Simulation summary

## Sn2CuPd5 (space group Pbam, no. 55)
LDA results
density of electronic states g(E) within roughly 0.4 eV on either side of the Fermi level: 0.374 states/eV per atom

## MgAgCl3 (space group R-3)
r2SCAN results
remark: doubtful
hole effective mass (harmonic mean over directions): 2.364 m_e

## Al5P2Sb3 (space group Imm2, no. 44)
HSE06 results
lattice parameter a: 4.159 Å
unit-cell parameter b: 20.91 Å
cell length c: 5.847 Å
calculated density: 3.671 g/cm3
average nearest-neighbour interatomic distance: 2.482 Å
minimum distance between any two atoms: 2.387 Å

## Co5BSi2 (space group I4/mcm, no. 140)
r2SCAN results
net magnetization: 0.65 μB per atom

## triclinic niobium trisulphide, Cr-on-Nb substitution (Cr_Nb) (site 1 of 2), substituted fraction x = 1/8
rVV10 results
substitution energy: 1.75 eV

## Mo2WGe4Si2 (space group Fmm2, no. 42), C-on-Ge substitution (C_Ge) (next to 4 Ge, 2 Mo, 1 Si and 3 W), doped with 25% carbon
AM05 results
density of electronic states g(E) within roughly 0.4 eV on either side of the Fermi level: 0.382 states/eV per atom

## CsTaSBr4 (space group C2), (100) surface, 16.9 Å film
r2SCAN results
ionization potential (IP): 6.87 eV

## Al2Ti (space group Pmmn, no. 59)
BLYP results
density of electronic states g(E) within roughly 0.2 eV on either side of the Fermi level: 0.717 states/eV per atom

## RuNb3Zr (space group R3m, no. 160)
PET-OMAD-S (machine-learned potential) results
G_VRH: 56.55 GPa
VRH-averaged elastic modulus E: 152.4 GPa
highest zone-center phonon frequency of the computed cell: 219.5 1/cm
energy relative to the composition-weighted average of Zr4Ru and Nb4Ru in their R-3m forms: 45.52 meV/atom
ν (Hill average): 0.348
longitudinal acoustic velocity (polycrystalline average): 5.154 km s⁻¹

## TiSbTe (space group C2/m), neutral Sb vacancy, 30-atom cell, from the pure elements
LDA results
remark: doubtful: it includes the strain energy of another functional's geometry
E_f: 1.34 eV

## TiTaGe (space group I4/mmm)
PBEsol results
average volume per atom: 16.7 Å³ per atom

## AlInTe3 (space group P21/c, no. 14), (001) facet, film thickness 11.1 Å
HSE06 results
computed direct gap E_g,dir: 1.630 eV